r²SCAN predicts that Au on Zr's site in Pb2ZrTiO6 [R3m] (remark: this charge state isn't settled) has a nearest-neighbour Au–O distance, charge state +3 of 1.99 Å and a displacement of Au from the lattice site in charge state +3 of 0.24 Å.

DD-RSH-CAM predicts that Auᵢ in orthorhombic Bi₂O₉SrTa₂ [Cmc2₁] has a nearest-neighbour Au–O distance, charge state +5 of 1.96 Å, a nearest-neighbour Au–O distance, charge state +3 of 1.95 Å, a nearest-neighbour Au–O distance, charge state +1 of 1.98 Å and a nearest-neighbour Au–O distance, charge state -1 of 2.64 Å.